Simulation summary

ferroelectric orthorhombic HfO$_2$, substitutional tantalum on the hafnium site neighboring substitutional lanthanum on the hafnium site, spin-1/2 center with charge -3 and roughly C1 symmetry by HSE06 (remark: the electron may be partly the host's own) => total hafnium spin population 0.16 electrons, total lanthanum spin population 0.00 electrons, total oxygen spin population 0.27 electrons, total tantalum spin population 0.57 electrons